A neutral Co vacancy (next to 5 Co, 2 Ni and 6 Ti) in Ti5Co6Ni (C2/m, #12) (24-atom cell, from the pure elements) was studied in SevenNet-0 (machine-learned potential), where its E_form equals 0.38 eV.

Within r2SCAN+rVV10, a neutral Mg vacancy in a sheet of Mg2MnI6 (36-atom cell, from the pure elements) (remark: doubtful: it includes the strain energy of another functional's geometry) is found to have an E_form of 4.78 eV.

A neutral S-on-Pb antisite in Pb2Sn2S3Te (P-1) (32-atom cell, from the pure elements) was studied in SCAN (remark: doubtful: it includes the strain energy of another functional's geometry), where its E_form equals 1.40 eV.

Within HSE, neutral antisite Pt on the Cu sublattice in PtAgCuAl9 (P4mm, #99) (48-atom cell, from the pure elements) (remark: doubtful: it includes the strain energy of another functional's geometry) is found to have an E_form of -2.13 eV.